Calculations on an O atom (bonded to 2 In and 2 Zn; to 2 In and 1 Zn without the defect; 3.57 Å from the defect) at an O vacancy (charge +2; the missing O was bonded to 1 In, 1 Ga and 1 Zn; nearest metals Ga at 2.1 Å, In at 2.4 Å, Zn at 2.4 Å, Zn at 2.8 Å and In at 3.2 Å) in low-density a-InGaZnO4 (ρ = 5.24 g/cm³) with r²SCAN (remark: not checked against measurements; a learned potential made the glass; without the cell's charged background, about 0.2 eV higher per unit of positive charge; with the core hole its sign may differ) yield an O 1s binding energy shift in the initial-state approximation, relative to the O mean in the pristine film of -0.17 eV and a change in the atom's initial-state O 1s binding energy on introducing the defect of 0.20 eV.